- CrMoTe4 (space group P-6m2), +1.5% shear, axes [11-20] and [1-100]: vdW-DF-cx DOS within ~0.2 eV of E_F 0.378 states/eV per atom, spin polarisation near the Fermi level 77.91 %, maximum local spin moment 2.381 μ_B
- B1 silver fluoride: r2SCAN+SOC (remark: doubtful) DOS within ~0.2 eV of E_F 0.068 states/eV per atom
- VZrSi2 (space group Pmn2_1), +1.8% shear, axes [001] and [010]: DFT (LDA) DOS within ~0.2 eV of E_F 0.661 states/eV per atom, E(ε) − E(0) 1.562 meV/atom, shear stress σ_s 1.897 GPa
- epsilon1-copper germanide: DFT-PBEsol DOS within ~0.2 eV of E_F 0.274 states/eV per atom
- NiPtSi (space group F-43m): LDA (VWN) DOS within ~0.2 eV of E_F 0.595 states/eV per atom, mean carrier speed at the Fermi energy 6.772 10⁵ m/s
- ScRh5 (space group P6/mmm): DFT-PBE DOS within ~0.2 eV of E_F 1.343 states/eV per atom
- V2W3 (space group C2/m), +1.2% uniaxial strain along [001]: DFT-PBE DOS within ~0.2 eV of E_F 0.620 states/eV per atom
- hexagonal NiSe (space group P63/mmc): vdW-DF-cx DOS within ~0.2 eV of E_F 0.680 states/eV per atom
- copper indium oxide (CuInO2) (space group P3m1): PBEsol+U DOS within ~0.2 eV of E_F 0.370 states/eV per atom, mean carrier speed at the Fermi energy 1.918 10⁵ m/s
- ZnHf2 (space group I4/mmm): DFT-PBEsol DOS within ~0.2 eV of E_F 0.741 states/eV per atom, mean carrier speed at the Fermi energy 3.895 10⁵ m/s, melting point 1409 K
- SnSeTe (space group P-3m1), cell parameters taken from WSeTe: PBE+D3(BJ) DOS within ~0.2 eV of E_F 0.563 states/eV per atom
- η-Sn4Au (space group Ccce): SCAN DOS within ~0.2 eV of E_F 0.401 states/eV per atom
- WSnTe4 (space group P2/m), 4 GPa: rev-vdW-DF2 DOS within ~0.2 eV of E_F 0.533 states/eV per atom
- Ag3As (space group Pmm2), +2% biaxial strain in the (001) plane, other dimensions held: optB86b-vdW DOS within ~0.2 eV of E_F 0.322 states/eV per atom, mean carrier speed at the Fermi energy 7.015 10⁵ m/s, E(ε) − E(0) 8.785 meV/atom, mean biaxial stress (tension positive) 3.747 GPa
- NbZrHfSe6 (space group P3m1): r2SCAN+rVV10 DOS within ~0.2 eV of E_F 0.298 states/eV per atom
- TaN (space group P-62m): DFT (LDA) DOS within ~0.2 eV of E_F 0.093 states/eV per atom